Calculated properties

Co substituting for Si at the asymmetric 61.9° grain boundary (1 -5 5)/(-7 -1 1) (Σ17) in fluorite CoSi2, lowest arrangement found, 1.98 antisite atoms per nm² / r²SCAN (remark: not checked against measurements; may depend on the cell's size) / total segregation energy divided by the number of antisite atoms (from substitutional sites in bulk CoSi₂, negative if bound) -1.45 eV